DFT results

harmonic transition-state theory on RPBE//rev-vdW-DF2 run on (CH3)2NNH2* dissociation to CH3N(CH2)NH2* + H* on CH3/Ru(0001) with 5.9 CH3 species/nm², supercell area of 1.02 nm² (remark: may be too fast, as any rise to the separated fragments isn't counted; the reactant is unbound in this method, so this means little) finished: lg(k_fwd/s⁻¹) at 200 °C = 1.7, lg(k_fwd/s⁻¹) at 300 °C = 3.5, lg(k_fwd/s⁻¹) at 400 °C = 4.7
harmonic transition-state theory on RPBE//rev-vdW-DF2 run on Si2H6* → SiH3SiH2* + H* on Cl-precovered, Si-terminated tetragonal WSi2(112) (8.0 Cl/nm²), supercell area of 1.24 nm² (remark: the surface itself rearranges; the layer has a lower arrangement that the search missed; the saddle has no imaginary mode on a rigid slab; may include a further rebuilding of the surface; the reactant is unbound in this method, so this means little) finished: lg(k_fwd/s⁻¹) at 200 °C = -5.4, lg(k_fwd/s⁻¹) at 300 °C = -2.7, lg(k_fwd/s⁻¹) at 400 °C = -0.8
harmonic transition-state theory on r2SCAN+rVV10//rev-vdW-DF2 run on reaction TaH2Cp2* → TaH2(Cp)* + (Cp)* on N-terminated ε-TaN(10-11) (remark: the same calculation in rev-vdW-DF2 missed its lab check on barriers; an adsorbate's ring lies on the surface, and has nearly left its metal) finished: lg(k_fwd/s⁻¹) at 200 °C = 7.4, lg(k_fwd/s⁻¹) at 300 °C = 8.5, lg(k_fwd/s⁻¹) at 400 °C = 9.3
harmonic transition-state theory on r2SCAN+rVV10//rev-vdW-DF2 run on elementary reaction Al(CH3)2(ads) + ZrF4(ads) → Al(CH3)2F(ads) + ZrF3(ads) on the Al-terminated (110) surface of ZrAl3 (D0_23) (remark: the same calculation in rev-vdW-DF2 missed its lab check on barriers; the saddle has no imaginary mode on a rigid slab) finished: log10(k_f/s⁻¹) at 200 °C, per site at unit coverages = 5.1, log10(k_f/s⁻¹) at 300 °C, per site at unit coverages = 6.5, log10(k_f/s⁻¹) at 400 °C, per site at unit coverages = 7.5, log10 of the reverse rate coefficient in s⁻¹ per surface site at 300 °C, for unit coverages of the reacting species = 10.2